FeCo₂AlC (P4/mmm, tetragonal), (100) biaxial strain, ε = -1%; DFT-HSE06 (remark: doubtful); volume per atom: 10.7 Å3/atom